Calculated properties

Crystal  Case  Method  Remark  Reaction energy for separately adsorbed reactants and products [eV]
reaction of adsorbed N<sub>2</sub>H<sub>4</sub> with adsorbed F to give adsorbed NH<sub>2</sub>NH and adsorbed HF on Rh(111) pre-covered with 9.9 F atoms per nm²  slab cell with a surface area of 1.01 nm²  r²SCAN+rVV10//rev-vdW-DF2  not checked against measurements; an adsorbed state may be short-lived; the slab's lower magnetic state isn't used  -0.14
elementary step Pt(CH<sub>3</sub>)* + * → Pt(CH<sub>2</sub>)* + H* on Pt(111)  -  r²SCAN+rVV10//rev-vdW-DF2  this method puts whole depositions too far uphill  -0.08